PBE gives ordered ZnS0.5Te0.375Se0.125 [P3m1] a mass density of 4.812 g/cc, an average nearest-neighbor distance of 2.426 angstrom, a lattice constant a of 8.145 angstrom, a unit cell dimension c of 6.685 angstrom and a mean Zn-site bond distance (CN = 4) of 2.503 angstrom.
PBEsol gives SnSi5 [P3m1] (+3.6% shear strain between [0001] and [11-20]) (remark: without LO-TO splitting) a maximum zone-center phonon frequency (no LO-TO splitting) of 480 cm^-1.
PBE+D4 predicts that a sheet of Ga3Se2S (+3% in-plane biaxial strain) has a calculated VBM–CBM gap of 1.3 eV.
HSE06 gives Ge (germanium) a calculated VBM–CBM gap of 0.3 eV.